{"formula": "Sr2AlS3", "sg": "No. 8", "xc": "DFT-r2SCAN", "formation energy per atom [eV per atom]": -1.91}
{"formula": "CaMnAl2O6", "sg": "No. 151", "xc": "r2SCAN+U", "net spin moment [μB/atom]": 0.00}
{"formula": "VMoS4F", "sg": "No. 1", "xc": "r2SCAN+rVV10", "remark": "the magnetic order is undecided", "largest atomic magnetic moment [Bohr magnetons]": 1.60, "volume magnetization μ0M [T]": 0.07, "absolute value of the spin polarization at EF [%]": 33}
{"formula": "Fe3Co3Ir2", "sg": "No. 38", "xc": "DFT-r2SCAN", "cell volume per atom [A^3/atom]": 12.5}
{"formula": "SrCo2GeO6", "sg": "P63/m", "xc": "DFT-r2SCAN", "crystal density [g cm⁻³]": 5.10, "E_hull (compound itself excluded from the hull) [meV atom⁻¹]": -24, "cohesive energy per atom [eV per atom]": 5.16}
{"formula": "Li2Zn6FeGaO8(CO3)2", "sg": "No. 7", "xc": "r2SCAN+U", "largest atomic magnetic moment [Bohr magnetons]": 3.76, "volume magnetization μ0M [T]": 0.00, "E(lowest non-FM order) − E(FM) [meV per magnetic atom]": -231}
{"formula": "MgC2", "sg": "P42/mnm", "xc": "derived from diffusion Monte Carlo on cohesion (with LDA's fixed nodes) and from the RPA on formation and cohesion (on r2SCAN's orbitals)", "amount by which the random phase approximation underestimates the cohesive energy [eV per atom]": 0.32}
{"formula": "SrTiSi4N7", "sg": "No. 186", "case": "(0001)-oriented surface", "xc": "DFT-r2SCAN", "remark": "may be polar", "specific surface energy [J m-2]": 1.75}
{"formula": "Sc3InSe4", "sg": "No. 6", "xc": "r2SCAN+rVV10", "cell volume per atom [A^3/atom]": 23.1}
{"formula": "wurtzite InP", "xc": "r2SCAN+rVV10", "crystal density [g cm⁻³]": 4.75, "E_hull (compound itself excluded from the hull) [meV atom⁻¹]": -247, "cohesive energy per atom [eV per atom]": 3.44, "observed": "InP (zincblende, F-43m): density = 4810 kg/m³ (298 K), cohesive energy = 3.3 eV per atom"}
{"formula": "Cu5O4", "sg": "No. 12", "xc": "r2SCAN+U", "cell volume per atom [A^3/atom]": 10.9}
{"formula": "Ti2TcO6", "sg": "No. 10", "xc": "DFT-r2SCAN", "formation energy per atom [eV per atom]": -2.76}
{"formula": "ScTcO4", "sg": "No. 109", "xc": "DFT-r2SCAN", "largest atomic magnetic moment [Bohr magnetons]": 1.10, "volume magnetization μ0M [T]": 0.34, "E(lowest non-FM order) − E(FM) [meV per magnetic atom]": 9}
{"formula": "LaCoInO5", "sg": "No. 62", "xc": "r2SCAN+U", "crystal density [g cm⁻³]": 6.04, "E_hull (compound itself excluded from the hull) [meV atom⁻¹]": 170, "density of states at the Fermi energy [per eV per atom]": 0.11}
{"formula": "LaAu2InO4", "sg": "No. 99", "xc": "DFT-r2SCAN", "formation energy per atom [eV per atom]": -1.49}
{"formula": "AlTiTaN4", "sg": "No. 119", "xc": "DFT-r2SCAN", "formation energy per atom [eV per atom]": -1.19}
{"formula": "BeTe", "sg": "No. 216", "xc": "r2SCAN+rVV10", "formation energy per atom [eV per atom]": -0.46}
{"formula": "VN", "sg": "P63/mmc", "xc": "DFT-r2SCAN", "shear modulus μ [GPa]": 83, "Young's modulus [GPa]": 221, "observed": "VN (NaCl type, Fm-3m): shear modulus = 142 GPa; VN (cubic, Fm-3m): Young's modulus = 380 GPa (298 K)"}
{"formula": "TaMnAl", "sg": "No. 74", "xc": "DFT-r2SCAN", "crystal density [g cm⁻³]": 9.74, "E_hull (compound itself excluded from the hull) [meV atom⁻¹]": -23, "cohesive energy per atom [eV per atom]": 5.22, "density of states at the Fermi energy [per eV per atom]": 0.24}
{"formula": "CaYAlO4", "sg": "No. 107", "xc": "DFT-r2SCAN", "crystal density [g cm⁻³]": 4.67, "E_hull (compound itself excluded from the hull) [meV atom⁻¹]": 16, "cohesive energy per atom [eV per atom]": 6.52}
{"formula": "MgNpRuO6", "sg": "No. 163", "xc": "DFT-r2SCAN", "formation energy per atom [eV per atom]": -2.35}
{"formula": "Cu2Ni3S4", "sg": "No. 160", "xc": "r2SCAN+rVV10", "crystal density [g cm⁻³]": 5.56, "E_hull (compound itself excluded from the hull) [meV atom⁻¹]": 81, "cohesive energy per atom [eV per atom]": 4.25, "density of states at the Fermi energy [per eV per atom]": 0.18}
{"formula": "Al2MoTe4", "sg": "No. 148", "xc": "r2SCAN+rVV10", "net spin moment [μB/atom]": 0.00}
{"formula": "FeCr2TiTe6", "sg": "No. 162", "xc": "DFT-r2SCAN", "remark": "the magnetic order is undecided", "net spin moment [μB/atom]": 0.22}
{"formula": "Cu3Pd(P2O7)2", "sg": "No. 2", "xc": "r2SCAN+rVV10", "cell volume per atom [A^3/atom]": 11.7}
{"formula": "Nb3Mn3ZnSi2", "sg": "No. 174", "xc": "DFT-r2SCAN", "formation energy per atom [eV per atom]": -0.42}
{"formula": "MgB12H9", "sg": "No. 1", "case": "(001)-oriented surface", "xc": "DFT-r2SCAN", "specific surface energy [J m-2]": 0.55}
{"formula": "Ag2ScSbO5", "sg": "C2/c", "xc": "r2SCAN+rVV10", "cell volume per atom [A^3/atom]": 13.5}
{"formula": "ordered Ag2Hf0.5Ti0.5O3", "sg": "No. 1", "case": "spin-unpolarized", "xc": "DFT-r2SCAN", "formation energy per atom [eV per atom]": -1.78}
{"formula": "Ir2Si3S3", "sg": "No. 148", "xc": "DFT-r2SCAN", "crystal density [g cm⁻³]": 6.88, "E_hull (compound itself excluded from the hull) [meV atom⁻¹]": 2, "cohesive energy per atom [eV per atom]": 5.37}
{"formula": "Cs3SI", "sg": "No. 62", "xc": "DFT-r2SCAN", "B0 [GPa]": 10}
{"formula": "Y2Pt2Te5", "sg": "No. 12", "xc": "r2SCAN+rVV10", "net spin moment [μB/atom]": 0.00}